First-principles data

formula, case, functional, remark, solute segregation energy to the lowest-energy site from a substitutional site in bulk Al (negative if bound) [eV]
Hg solute atom at the [001] symmetric tilt Σ5 (210) grain boundary in face-centred cubic Al, 0.89 nm² per solute atom, RPBE, the same calculation in r2SCAN missed its lab check, -0.52